DFT results

Q: What does AM05 give for Ga at the W position in W$_{2}$B (space group #140) (1 of 16 replaced)?
A: The density of states within about 0.4 eV of the Fermi level is 0.492 states/eV per atom.

Task: estimate the DFT (PBEsol) result for a neutral As-on-Mn antisite in Mn$_{2}$BaAs$_{2}$O (space group #123) (supercell of 24 atoms).
Answer: density of states within about 0.4 eV of the Fermi level 0.563 states/eV per atom, spin polarisation near the Fermi level -6.34 %, net spin moment of the cell 3.704 μB and largest spin moment on one atom 3.038 μB

Q: What does TM give for 1T-ZrTe$_{2}$ (space group #164)?
A: The density of states within about 0.4 eV of the Fermi level is 0.291 states/eV per atom.

Task: estimate the DFT (LDA) result for IrMoSi (space group #62).
Answer: density of states within about 0.4 eV of the Fermi level 0.710 states/eV per atom

Task: estimate the HISS result for a neutral S vacancy (site 3 of 5) in Hf2SnS5Te (space group P3m1) (36-atom cell).
Answer: density of states within about 0.4 eV of the Fermi level 0.120 states/eV per atom

Task: estimate the DFT (r2SCAN) result for Al at the Zn position (4-fold site) in Zn$_{8}$Cu$_{3}$Sr$_{3}$ (space group #71) (x_Al = 6.25%).
Answer: density of states within about 0.4 eV of the Fermi level 0.416 states/eV per atom

Q: What does DFT (PBEsol) give for GeSb$_{2}$Te$_{4}$ (space group #166)?
A: The density of states within about 0.4 eV of the Fermi level is 0.470 states/eV per atom.

Task: estimate the DFT (PBEsol) result for TiZr$_{3}$Hf$_{2}$N$_{6}$ (space group #12).
Answer: density of states within about 0.4 eV of the Fermi level 0.364 states/eV per atom

Q: What does hybrid DFT (HSE06) give for Al$_{3}$Ni$_{2}$Ce$_{2}$Si$_{5}$ (space group #8) (remark: doubtful: the average over energy may be far from the value at the Fermi level itself, and can even change the other way)?
A: The density of states within about 0.4 eV of the Fermi level is 0.491 states/eV per atom.

Q: What does DFT (r2SCAN) give for a neutral Mo vacancy (site 1 of 2) in Cr3WMo2C6 (space group P3m1) (48-atom cell)?
A: The density of states within about 0.4 eV of the Fermi level is 0.316 states/eV per atom.

Q: What does DFT (LDA) give for HfZr3Fe4Cu2 (space group P1)?
A: The density of states within about 0.4 eV of the Fermi level is 1.123 states/eV per atom.

Task: estimate the vdW-DF-C09 result for SnPt$_{2}$Sr$_{2}$ (space group #2).
Answer: density of states within about 0.4 eV of the Fermi level 0.484 states/eV per atom

Q: What does DFT (r2SCAN) give for Ge at the Si position (5-fold site) in CuSrSi$_{3}$ (space group #107) (1 of 27 replaced)?
A: The density of states within about 0.4 eV of the Fermi level is 0.209 states/eV per atom.

Q: What does DFT (PBEsol) give for a neutral Sn vacancy in SnAg$_{2}$Sb (space group #11) (supercell of 32 atoms)?
A: The density of states within about 0.4 eV of the Fermi level is 0.379 states/eV per atom.

Q: What does hybrid DFT (HSE06) give for a neutral Ni-on-Sb antisite in Ni$_{4}$Sr$_{3}$Sb$_{4}$ (space group #121) (supercell of 33 atoms)?
A: The density of states within about 0.4 eV of the Fermi level is 0.439 states/eV per atom.

Task: estimate the DFT (r2SCAN) result for Cu substituting for Ti in L12 TiAl3 (space group Pm-3m) (1 in 8).
Answer: density of states within about 0.4 eV of the Fermi level 0.454 states/eV per atom

Q: What does DFT (r2SCAN) give for Pd$_{2}$BaP$_{4}$ (space group #139)?
A: The density of states within about 0.4 eV of the Fermi level is 0.275 states/eV per atom.

Q: What does DFT (PBEsol) give for a neutral Sr vacancy in Fe$_{2}$Sr$_{2}$OSe$_{2}$F$_{2}$ (space group #139) (supercell of 36 atoms)?
A: The density of states within about 0.4 eV of the Fermi level is 0.572 states/eV per atom, the spin polarisation near the Fermi level is -10.50 %, the net spin moment of the cell is 27.41 μB and the largest spin moment on one atom is 3.062 μB.

Task: estimate the HSE12s result for Cu at the Pd position (site 3 of 3) in Pd$_{5}$PtGeSi$_{2}$ (space group #38) (1 of 20 replaced).
Answer: density of states within about 0.4 eV of the Fermi level 0.143 states/eV per atom

Task: estimate the hybrid DFT (HSE06) result for Al$_{2}$Mg$_{6}$Ba (space group #123).
Answer: density of states within about 0.4 eV of the Fermi level 0.373 states/eV per atom

Q: What does DFT (PBEsol) give for O at the C position (next to 6 Ta) in VTa$_{4}$C$_{5}$ (space group #139) (1 of 25 replaced) (remark: doubtful: the cells may differ in a second way, such as a distortion that only some of them made, so their differences needn't come from the stated change)?
A: The density of states within about 0.4 eV of the Fermi level is 0.407 states/eV per atom.

Task: estimate the WC result for In$_{2}$Pd (space group #140).
Answer: density of states within about 0.4 eV of the Fermi level 0.420 states/eV per atom

Q: What does optB88-vdW give for a neutral Ta-on-Nb antisite (site 1 of 2) in TiTa3Nb2C3 (space group P3m1) (36-atom cell)?
A: The density of states within about 0.4 eV of the Fermi level is 0.518 states/eV per atom.

Task: estimate the AM05 result for Pb at the Ag position in CuAgFeO$_{4}$ (space group #15) (1 of 4 replaced).
Answer: density of states within about 0.4 eV of the Fermi level 0.529 states/eV per atom, spin polarisation near the Fermi level -32.43 %, net spin moment of the cell 6.97 μB and largest spin moment on one atom 1.843 μB